First-principles data

3C-GaP, substitutional Cu on the Ga site, charge -1, spin 1/2, about C1 symmetry, nucleus: Ga with 4 P at 2.34 to 2.37 Å, 3.87 Å from the atom with the most spin by HSE (remark: the isotropic part lacks core polarization) -> principal ⁶⁹Ga hyperfine value (smallest in size) -31.0 MHz, principal ⁶⁹Ga hyperfine value (middle in size) -31.6 MHz, principal ⁶⁹Ga hyperfine value (largest in size) -33.1 MHz
alpha-GaN, pair made of substitutional Mn on the Ga site and substitutional P on the N site, charge +2, spin 1, about C3v symmetry, nucleus: Ga with 3 N at 1.92 Å and 1 P at 2.27 Å, 3.7 Å from the atom with the most spin, mean of 3 alike by HSE (remark: the isotropic part lacks core polarization) -> principal ⁶⁹Ga hyperfine value (smallest in size) 10.5 MHz, principal ⁶⁹Ga hyperfine value (middle in size) 10.5 MHz, principal ⁶⁹Ga hyperfine value (largest in size) 15.1 MHz
zinc-blende GaAs (space group F-43m), B on Ga's site next to Ga on As's site, charge -1, spin 1/2, about Cs symmetry, nucleus: Ga with 1 B at 2.12 Å and 3 Ga at 2.43 to 2.54 Å, part of the defect and with the most spin by HSE (remark: the isotropic part lacks core polarization) -> principal ⁶⁹Ga hyperfine value (smallest in size) -98.5 MHz, principal ⁶⁹Ga hyperfine value (middle in size) -103 MHz, principal ⁶⁹Ga hyperfine value (largest in size) 107 MHz
monoclinic Ga2O3, pair made of substitutional Cl on the O site and substitutional Li on the Ga site, charge 0, spin 1/2, on the Ga site with 4 O at a mean 1.84 Å and the O site with 3 Ga at a mean 1.91 Å, about C1 symmetry, nucleus: Ga with 4 O at 1.83 to 1.86 Å, 3.28 Å from the atom with the most spin by HSE (remark: the isotropic part lacks core polarization) -> principal ⁶⁹Ga hyperfine value (smallest in size) -18.1 MHz, principal ⁶⁹Ga hyperfine value (middle in size) -19.3 MHz, principal ⁶⁹Ga hyperfine value (largest in size) -19.8 MHz